Relaxed structures from a DFT study of RuO4 adsorbed on bare Ni(111)

They can include metastable forms and reference structures, such as a clean host or a free molecule. Learned potentials proposed many of the starting structures, and made any amorphous part.

A slab (Ni64O4Ru, net moment 50.6 μB), relaxed in r2SCAN+rVV10 with the first 32 atoms held:
69
Lattice="9.8011 0 0 -4.9006 8.488 0 0 0 23" pbc="T T F"
Ni 0 1.415 5
Ni 2.45 1.415 5
Ni 4.901 1.415 5
Ni 7.351 1.415 5
Ni -1.225 3.537 5
Ni 1.225 3.537 5
Ni 3.675 3.537 5
Ni 6.126 3.537 5
Ni -2.45 5.659 5
Ni 0 5.659 5
Ni 2.45 5.659 5
Ni 4.901 5.659 5
Ni -3.675 7.781 5
Ni -1.225 7.781 5
Ni 1.225 7.781 5
Ni 3.675 7.781 5
Ni 1.225 0.707 7.001
Ni 3.675 0.707 7.001
Ni 6.126 0.707 7.001
Ni 8.576 0.707 7.001
Ni 0 2.829 7.001
Ni 2.45 2.829 7.001
Ni 4.901 2.829 7.001
Ni 7.351 2.829 7.001
Ni -1.225 4.951 7.001
Ni 1.225 4.951 7.001
Ni 3.675 4.951 7.001
Ni 6.126 4.951 7.001
Ni -2.45 7.073 7.001
Ni 0 7.073 7.001
Ni 2.45 7.073 7.001
Ni 4.901 7.073 7.001
Ni -1.213 2.131 9.004
Ni 1.237 2.133 9.004
Ni 3.682 2.115 8.989
Ni 6.14 2.113 8.986
Ni -2.429 4.244 8.997
Ni 0.011 4.238 8.999
Ni 2.449 4.244 8.998
Ni 4.91 4.241 8.989
Ni 3.672 6.349 9.004
Ni -3.652 6.351 9.005
Ni -1.217 6.361 8.999
Ni 1.235 6.359 8.999
Ni -4.889 8.481 8.971
Ni -2.426 8.475 9.006
Ni 0.01 8.469 8.997
Ni 2.448 8.472 9.005
Ni 0.017 1.381 10.957
Ni 2.461 1.402 10.961
Ni 7.37 1.403 10.96
Ni 4.916 1.452 10.967
Ni -1.24 3.457 11.046
Ni 3.73 3.504 10.969
Ni 6.101 3.504 10.967
Ni 0.015 5.649 10.964
Ni -2.511 5.656 11.049
Ni 4.916 5.655 10.961
Ni -3.678 7.781 10.961
Ni -1.254 7.834 11.049
Ni 1.285 7.832 11.046
Ni 3.712 7.782 10.957
Ni 1.272 3.459 11.052
Ni 2.54 5.655 11.052
O -1.324 4.875 12.317
O 1.339 4.884 12.319
O 0.015 7.194 12.317
Ru 0.003 5.655 13.554
O -0.007 5.659 15.199

A slab (Ni64O4Ru, net moment 40.6 μB), relaxed in rev-vdW-DF2 with the first 32 atoms held:
69
Lattice="9.8913 0 0 -4.9457 8.5661 0 0 0 23.2116" pbc="T T F"
Ni 0 1.428 5.046
Ni 2.472 1.428 5.046
Ni 4.946 1.428 5.046
Ni 7.419 1.428 5.046
Ni -1.236 3.57 5.046
Ni 1.236 3.57 5.046
Ni 3.709 3.57 5.046
Ni 6.182 3.57 5.046
Ni -2.473 5.711 5.046
Ni 0 5.711 5.046
Ni 2.473 5.711 5.046
Ni 4.946 5.711 5.046
Ni -3.709 7.853 5.046
Ni -1.236 7.853 5.046
Ni 1.236 7.853 5.046
Ni 3.709 7.853 5.046
Ni 1.236 0.714 7.065
Ni 3.709 0.714 7.065
Ni 6.182 0.714 7.065
Ni 8.655 0.714 7.065
Ni 0 2.855 7.065
Ni 2.472 2.855 7.065
Ni 4.946 2.855 7.065
Ni 7.419 2.855 7.065
Ni -1.236 4.997 7.065
Ni 1.236 4.997 7.065
Ni 3.709 4.997 7.065
Ni 6.182 4.997 7.065
Ni -2.473 7.138 7.065
Ni 0 7.138 7.065
Ni 2.473 7.138 7.065
Ni 4.946 7.138 7.065
Ni 2.468 0.002 9.07
Ni 4.961 0.003 9.07
Ni -1.233 2.139 9.066
Ni 1.251 2.132 9.095
Ni 3.713 2.134 9.08
Ni 6.175 2.132 9.095
Ni -2.469 4.294 9.095
Ni 0.006 4.292 9.095
Ni 2.474 4.277 9.068
Ni 4.954 4.278 9.068
Ni -3.7 6.424 9.08
Ni -1.232 6.41 9.07
Ni 1.238 6.423 9.079
Ni 3.714 6.426 9.068
Ni -4.931 8.557 9.095
Ni 2.467 8.556 9.095
Ni -1.228 7.847 10.963
Ni -0.008 1.432 11.07
Ni 7.435 1.43 11.071
Ni -1.231 3.553 11.071
Ni 1.238 3.563 11.067
Ni 3.715 3.604 11.056
Ni 6.193 3.563 11.065
Ni 2.515 5.686 11.056
Ni 4.918 5.688 11.056
Ni 3.715 7.854 11.066
Ni 2.448 1.475 11.152
Ni 4.98 1.477 11.156
Ni -2.498 5.656 11.156
Ni 0.04 5.655 11.153
Ni -3.763 7.85 11.152
Ni 1.304 7.845 11.152
O 3.712 0.866 12.458
O -2.603 7.059 12.458
O 0.131 7.062 12.451
Ru -1.234 7.851 13.603
O -1.247 7.858 15.27

A slab (Ni64O4Ru, net moment 41.2 μB), relaxed in vdW-DF2 with the first 32 atoms held:
69
Lattice="10.2343 0 0 -5.1172 8.8632 0 0 0 24.0166" pbc="T T F"
Ni 0 1.478 5.221
Ni 2.558 1.478 5.221
Ni 5.118 1.478 5.221
Ni 7.676 1.478 5.221
Ni -1.279 3.693 5.221
Ni 1.279 3.693 5.221
Ni 3.837 3.693 5.221
Ni 6.397 3.693 5.221
Ni -2.558 5.909 5.221
Ni 0 5.909 5.221
Ni 2.558 5.909 5.221
Ni 5.118 5.909 5.221
Ni -3.837 8.125 5.221
Ni -1.279 8.125 5.221
Ni 1.279 8.125 5.221
Ni 3.837 8.125 5.221
Ni 1.279 0.738 7.31
Ni 3.837 0.738 7.31
Ni 6.397 0.738 7.31
Ni 8.955 0.738 7.31
Ni 0 2.954 7.31
Ni 2.558 2.954 7.31
Ni 5.118 2.954 7.31
Ni 7.676 2.954 7.31
Ni -1.279 5.17 7.31
Ni 1.279 5.17 7.31
Ni 3.837 5.17 7.31
Ni 6.397 5.17 7.31
Ni -2.558 7.386 7.31
Ni 0 7.386 7.31
Ni 2.558 7.386 7.31
Ni 5.118 7.386 7.31
Ni 2.548 0.006 9.381
Ni 5.131 0.005 9.381
Ni -1.278 2.215 9.373
Ni 1.295 2.206 9.414
Ni 3.839 2.205 9.399
Ni 6.382 2.205 9.415
Ni -2.557 4.448 9.415
Ni 0.003 4.448 9.415
Ni 2.556 4.427 9.38
Ni 5.124 4.427 9.379
Ni -1.276 6.632 9.381
Ni 1.275 6.649 9.399
Ni -3.828 6.651 9.399
Ni 3.841 6.651 9.38
Ni -5.101 8.854 9.414
Ni 2.546 8.852 9.415
Ni -1.276 8.122 11.311
Ni 1.275 3.688 11.45
Ni 3.84 3.74 11.435
Ni 6.406 3.687 11.449
Ni 2.604 5.882 11.435
Ni 5.078 5.884 11.435
Ni 3.84 8.131 11.449
Ni -0.018 1.487 11.453
Ni 7.696 1.486 11.454
Ni -1.277 3.671 11.454
Ni 5.173 1.55 11.566
Ni 2.504 1.55 11.564
Ni -2.594 5.824 11.566
Ni 0.043 5.824 11.564
Ni -3.928 8.135 11.563
Ni 1.375 8.13 11.564
O 3.838 0.878 12.832
O -2.68 7.316 12.833
O 0.117 7.319 12.828
Ru -1.281 8.125 14.033
O -1.296 8.132 15.723
